First-principles data

When monoclinic GeSiO4 (Pc, #7) is calculated with r²SCAN+U, the net spin moment is 0.00 μB/atom.